Simulation summary

We ran DFT-HSE06 on Mg2La3Sn (Cmmm) and found that its mean density of states in a window of roughly ±0.4 eV centred on EF is 0.679 states/eV per atom. When Au2MnRhS4 (P2/c) (2 + 2 superlattice) is calculated with optPBE-vdW (remark: doubtful: it includes the strain energy of another functional's geometry), the formation energy from the elements is -0.4 eV per atom.